Simulation summary

## Ge DB with Ge_2O backbonding near the HfO2/Ge(001) interface, 0.4 Å into the Ge from interface 2, the lower (001) face of Ge against HfO2, total charge 0, reaction: Ge-H + H2O → Ge-OH + H2
DFT-HSE06 results
remark: one path at one site in one model; an end point may not be fully relaxed; may include a change elsewhere in the stack; not checked against measurements
energy of the final state relative to the neutral passivated site alone and H2O in the gas: 0.04 eV